DFT results

Q: What does r2SCAN+rVV10 give for a surface Ir atom (bonded to 9 Ir, and to Al of the adsorbate; level with the adsorbate-free surface's top heavy atom) beside intact adsorbed AlMe2Cl on adsorbate-free Ir(111) (θ = 0.98 nm⁻²) (remark: partly dissociated, with a bond stretched by over 18%)?
A: The smallest bonded Ir–Ir distance is 2.65 Å, the maximum bond distance r_max(Ir–Ir) is 2.82 Å and the iridium–aluminum bond distance to the adsorbate is 2.46 Å.